First-principles data

crystal	space group	system	theory	result
β-BaB₄O₇(101) slab	-	-	the study of adsorption in HSE06+D4 (starting from r2SCAN's structures)	ΔE_ads(NH₃) at the HSE06-D4 level -0.96 eV
β-TeO₃(213̄1) slab	-	-	HSE06, as a correction to r2SCAN	electron affinity χ calculated with HSE06 5.51 eV; ionization potential from the HSE06 hybrid functional 8.53 eV
Ba3Hf2O7	I4/mmm	(001) surface	the study of adsorption in HSE06+D4 (starting from r2SCAN's structures)	HSE06+D4 adsorption energy of fluorine 0.893 eV
C3 Ga1 Nd3	Pmma	-	r2SCAN+D4	formation energy from the elements -0.43 eV/atom